Simulation summary

titanium(IV) oxide [No. 154] by rigid-ion Morse (force field) => B0 89 GPa; vs experiment: TiO2 (rutile, P42/mnm): bulk modulus 216 GPa (298 K)
Al3NAs2 [No. 119] by r2SCAN => B0 101 GPa